{"formula": "Sc4PdNi3", "sg": "R-3m", "case": "-3% biaxial strain in the (0001) plane", "xc": "SCAN", "density of states N(E) averaged over approximately E_F ± 0.2 eV [states/eV per atom]": 0.639}
{"formula": "NaRhSe2", "sg": "R-3m", "xc": "r2SCAN", "ΔE_f [eV atom⁻¹]": -0.84}
{"formula": "Ca2ZnNSb", "sg": "P2_1/m", "case": "+1% biaxial strain in the (100) plane, other dimensions held", "xc": "r2SCAN", "total energy per atom referenced to zero strain [meV atom⁻¹]": 1.700, "mean in-plane stress σ_∥ (positive = tensile) [GPa]": 1.291}
{"formula": "YAlGaN3", "sg": "Imm2", "xc": "PBEsol", "volume per atom [Å³ per atom]": 10.9}
{"formula": "Y5Si3", "sg": "P6_3/mcm", "case": "on the lattice of Y5Ge3", "xc": "r2SCAN", "density of states N(E) averaged over approximately E_F ± 0.4 eV [states/eV per atom]": 0.564}
{"formula": "CdAt2", "sg": "I-42d", "xc": "PBEsol", "c13 [GPa]": 8.42, "c33 [GPa]": 14.60, "c44 [GPa]": 8.00, "isotropic Poisson ratio (VRH)": 0.272, "v_L (polycrystal) [km s⁻¹]": 1.532, "speed of sound (shear waves, polycrystal) [km s⁻¹]": 0.857}
{"formula": "La2FeRhGe4", "sg": "Amm2", "case": "-0.75% biaxial strain in the (010) plane", "xc": "PBEsol", "total energy per atom referenced to zero strain [meV atom⁻¹]": 1.358, "mean in-plane stress σ_∥ (positive = tensile) [GPa]": -1.384}
{"formula": "Hf2PdN", "sg": "Cmcm", "xc": "LDA", "density of states N(E) averaged over approximately E_F ± 0.2 eV [states/eV per atom]": 0.661}
{"formula": "PtZr2S3Se3", "sg": "R3", "xc": "MACE-MPA-0+D3(BJ) (machine-learned potential)", "remark": "without LO-TO splitting", "top zone-centre optical mode [1/cm]": 285}
{"formula": "W2Nb2C3", "sg": "C2/m", "xc": "PBEsol", "volume per atom [Å³ per atom]": 11.8}
{"formula": "Rh2PbAs", "sg": "Pmc2_1", "case": "on the lattice of Rh2GeAs", "xc": "TM", "density of states N(E) averaged over approximately E_F ± 0.2 eV [states/eV per atom]": 0.229}
{"formula": "Zr3Ge", "sg": "Pm-3n", "xc": "PET-OMat-S (machine-learned potential)", "ΔE_f [eV atom⁻¹]": -0.36}